Calculated properties

Within harmonic transition-state theory on r2SCAN+rVV10//rev-vdW-DF2, Si2H6(a) + F(a) → SiH3SiH2(a) + HF(a) on Mo5Si3(110) (Si-terminated) (remark: the same calculation in rev-vdW-DF2 missed its lab check on barriers; an earlier saddle may be higher; a reactant or product has no intact minimum) is found to have a log10 of the reverse rate coefficient in s⁻¹ per surface site at 300 °C, for unit coverages of the reacting species of 7.7. the reaction CuI* + Al* → AlI* + Cu* on Al-terminated θ-CuAl2(001) precovered with 15.7 Al per nm² (surface cell area 1.46 nm²) was studied in harmonic transition-state theory on optB88-vdW//rev-vdW-DF2 (remark: the same calculation in rev-vdW-DF2 missed its lab check on clean surfaces' barriers; the surface itself rearranges; an adsorbed state may be short-lived; the barrier may be too low, as DFT didn't follow the whole path; DFT didn't follow the whole path), where its log10 of the reverse rate coefficient in s⁻¹ per surface site at 300 °C, for unit coverages of the reacting species equals 7.3.